{"formula": "the reaction MoCp(CO)2(NO)* → MoCp(CO)2* + NO* on Mo(321) precovered with 6.6 CO per nm²", "case": "1.67 nm² cell", "xc": "optB88-vdW//rev-vdW-DF2", "remark": "the same calculation in rev-vdW-DF2 missed its lab check on clean surfaces' barriers; the saddle has no imaginary mode on a rigid slab; the layer rearranges into a higher form than its reference, and a lower one may exist", "activation barrier from the adsorbed reactant [eV]": 0.71, "energy of the transition state relative to the gas-phase reactant [eV]": -4.03}
{"formula": "AlH(CH3)2(a) → Al(CH3)2(a) + H(a) on Al-terminated RuAl(100) predosed to a coverage of 22.3 Ru atoms/nm²", "case": "surface cell area 1.07 nm²", "xc": "r²SCAN+rVV10//rev-vdW-DF2", "remark": "the same calculation in rev-vdW-DF2 missed its lab check on clean surfaces' barriers; a bond is so stretched that an adsorbate may be little more than its pieces; the program warned about an electronic state; an adsorbed state may be short-lived; it may split as it lands; the layer has a lower arrangement that the search missed; the layer is metastable", "activation barrier from the adsorbed reactant [eV]": 0.04}
{"formula": "dissociation of adsorbed COOH to adsorbed CO and OH on Si-terminated HfSi(210) (lattice constants b < c < a)", "xc": "r²SCAN+rVV10//rev-vdW-DF2", "remark": "the same calculation in rev-vdW-DF2 missed its lab check", "activation barrier from the adsorbed reactant [eV]": 0.32}
{"formula": "the reaction SiF3CH3* → SiF2CH3* + F* on Ni/Si-terminated NiSi(010) (axes b < a < c)", "xc": "RPBE//rev-vdW-DF2", "remark": "the reactant is unbound in this method, so this means little", "activation barrier from the adsorbed reactant [eV]": 1.12}